Computed values

| crystal | space group | system | method | remark | result |
|---|---|---|---|---|---|
| NbTiN | P4/nmm | on the lattice of NbCrN | PBEsol | doubtful | elastic stiffness coefficient c<sub>33</sub> 287.1 GPa |
| VAu<sub>3</sub> | I4/mmm | - | HSE06 | not the ground state | total magnetic moment per atom 0.67 μB per atom |
| Hf2PtS2Se4 | Cm | -1% uniaxial strain along [001] | r²SCAN+D3(BJ) | - | m<sub>e</sub>* 1.41 mₑ |
| Sr<sub>3</sub>Si<sub>2</sub>SnGe | Imm2 | - | PET-OMat-S (machine-learned potential) | - | lowest optical phonon frequency at Γ (imaginary shown as negative) -49.02 cm^-1 |